First-principles data

Formula & Space group & Case & Functional & Ionization potential [eV] \\
\hline
MgSiTeO$_{6}$ & P4$_{2}$nm, no. 102 & (100)-oriented surface & r²SCAN & 8.2 \\
GaSi$_{4}$As & P6$_{3}$mc, no. 186 & (11$\bar{2}$0)-oriented surface & r²SCAN+rVV10 & 5.2 \\
CdSbP & P4$_{1}$2$_{1}$2, no. 92 & (001)-oriented surface & r²SCAN & 4.5 \\
GdAu$_{3}$O$_{6}$ & P$\bar{3}$m1, no. 164 & (0001)-oriented surface & r²SCAN & 5.4 \\
Cu$_{2}$Pt$_{4}$SiB$_{2}$S$_{10}$ & P222$_{1}$, no. 17 & (010)-oriented surface & r²SCAN & 6.3 \\
LiMg$_{2}$InSb$_{4}$ & Pc, no. 7 & (010)-oriented surface & r²SCAN & 4.7 \\
HgAs2 & P43212 & (101) surface & r²SCAN & 5.2 \\
CsGeH3 & R3m & (11-20) surface & r²SCAN+rVV10 & 4.3 \\
Zn$_{2}$BiSb$_{3}$ & P2$_{1}$/c, no. 14 & (100)-oriented surface & r²SCAN & 4.2 \\
perovskite BaZrS$_{3}$ & - & (100)-oriented surface & r²SCAN+rVV10 & 6.2 \\
KBeBAs$_{2}$ & I$\bar{4}$m2, no. 119 & (112)-oriented surface & r²SCAN+rVV10 & 3.6 \\
YTa2O5N & Pna21 & (310) surface & r²SCAN & 6.2 \\